CsRbBiF6 [P-31c]
functional: r²SCAN
quadrupole coupling size (Rb): 13.6 MHz
highest NQR line (Rb): 6.81 MHz
field gradient Vzz (Bi): 7.42 ×10²¹ V/m²
field gradient's asymmetry (Bi): 0.00
quadrupole coupling size (Bi): 75.7 MHz
highest NQR line (Bi): 12.6 MHz